ωB97M-V//ωB97X-D3(BJ) gives the gas-phase ion-pair formation e⁻ + Cu(thd)2 → Cu(thd)⁺ + thd⁻ + e⁻ (thd: 2,2,6,6-tetramethyl-3,5-heptanedionato) (remark: not checked against measurements) a thermochemical reaction threshold ΔE(0 K) of 7.95 eV.

ωB97M-V//ωB97X-D3(BJ) predicts that the gas-phase dissociative electron attachment e⁻ + Zr(SiH3)(NMe2)3 → Zr(SiH3)(NMe2)2⁻ + NMe2 (remark: not checked against measurements) has a thermochemical reaction threshold ΔE(0 K) of 3.47 eV.

PBE0-D3(BJ)//ωB97X-D3(BJ) gives the gas-phase dissociative ionization e⁻ + Y(NH2)(OiPr)2 → Y(OiPr)2 + NH2⁺ + 2 e⁻ (remark: not checked against measurements) a thermochemical reaction threshold ΔE(0 K) of 14.95 eV.

ωB97M-V//ωB97X-D3(BJ) gives the gas-phase dissociative ionization e⁻ + S(OH)(OtBu) → S(OtBu)⁺ (as loosely held pieces) + OH + 2 e⁻ (remark: not checked against measurements) a thermochemical reaction threshold ΔE(0 K) of 10.98 eV.

CCSD(T)//ωB97X-D3(BJ) gives the gas-phase dissociative ionization e⁻ + SnH3(NMe2) → SnH3 + NMe2⁺ (rearranged) + 2 e⁻ (remark: not checked against measurements) a thermochemical reaction threshold ΔE(0 K) of 8.36 eV.

B2GP-PLYP-D3(BJ)//ωB97X-D3(BJ) gives the gas-phase dissociative electron attachment e⁻ + ScCl2(NMe2) → ScCl(NMe2)⁻ + Cl (remark: not checked against measurements) a thermochemical reaction threshold ΔE(0 K) of 4.52 eV.

PBE0-D3(BJ)//ωB97X-D3(BJ) gives the gas-phase dissociative electron attachment e⁻ + BCl2(iPr-amd) → BCl(iPr-amd) + Cl⁻ (iPr-amd: N,N'-diisopropylacetamidinato) (remark: not checked against measurements) a thermochemical reaction threshold ΔE(0 K) of 0.89 eV.

B2GP-PLYP-D3(BJ)//ωB97X-D3(BJ) gives the gas-phase dissociative ionization e⁻ + Nb(tBu)F4 → Nb(tBu)F3 + F⁺ + 2 e⁻ (remark: not checked against measurements) a thermochemical reaction threshold ΔE(0 K) of 22.72 eV.

CCSD(T)//ωB97X-D3(BJ) gives the gas-phase dissociative ionization e⁻ + B(OEt)3 → B(OEt)2 + OEt⁺ (rearranged) + 2 e⁻ (remark: not checked against measurements) a thermochemical reaction threshold ΔE(0 K) of 12.16 eV.

PBE0-D3(BJ)//ωB97X-D3(BJ) gives the gas-phase dissociative ionization e⁻ + YCp2(SH) → YCp2 + SH⁺ + 2 e⁻ (remark: not checked against measurements) a thermochemical reaction threshold ΔE(0 K) of 14.57 eV.

CCSD(T)//ωB97X-D3(BJ) predicts that the gas-phase dissociative electron attachment e⁻ + Ta(NtBu)(NH2) → Ta(NH2)⁻ + NtBu (remark: not checked against measurements; spin-contaminated) has a thermochemical reaction threshold ΔE(0 K) of 5.82 eV.

r2SCAN-D4//ωB97X-D3(BJ) predicts that the gas-phase ion-pair formation e⁻ + BMe2(acac) → BMe2⁺ + acac⁻ + e⁻ (acac: acetylacetonato) (remark: not checked against measurements) has a thermochemical reaction threshold ΔE(0 K) of 8.78 eV.

B2GP-PLYP-D3(BJ)//ωB97X-D3(BJ) gives the gas-phase dissociative ionization e⁻ + CoCp(NMe3) → Co(NMe3) + Cp⁺ + 2 e⁻ (remark: not checked against measurements) a thermochemical reaction threshold ΔE(0 K) of 12.07 eV.

B2GP-PLYP-D3(BJ)//ωB97X-D3(BJ) predicts that the gas-phase dissociative ionization e⁻ + Zr(NH2)2(NMe2)2 → Zr(NH2)2(NMe2) + NMe2⁺ (rearranged) + 2 e⁻ (remark: not checked against measurements) has a thermochemical reaction threshold ΔE(0 K) of 9.55 eV.

CCSD(T)//ωB97X-D3(BJ) predicts that the gas-phase dissociative electron attachment e⁻ + InMe(NHtBu) → InMe + NHtBu⁻ (remark: not checked against measurements) has a thermochemical reaction threshold ΔE(0 K) of 0.59 eV.

B2GP-PLYP-D3(BJ)//ωB97X-D3(BJ) predicts that the gas-phase electron-impact dissociative ionization TeCl(NiPr₂) + e⁻ → NiPr₂⁺ (rearranged) + TeCl + 2e⁻ (remark: not checked against measurements) has a thermochemical reaction threshold ΔE(0 K) of 6.65 eV.